First-principles data

[r2SCAN+rVV10] interface between CoAl(110) and baddeleyite-structured ZrO2(001): equilibrium interface separation deq = 1.31 Å
[r2SCAN+rVV10] interface between Sb(0001) and 4H-structured SiC(10−10): equilibrium interface separation deq = 1.59 Å
[r2SCAN+rVV10] interface between Ir(001) and LaGaO3(120) (remark: the interface didn't stay intact): equilibrium interface separation deq = 1.48 Å
[r2SCAN+rVV10] interface between Pt(001) and TaC(110): equilibrium interface separation deq = 1.84 Å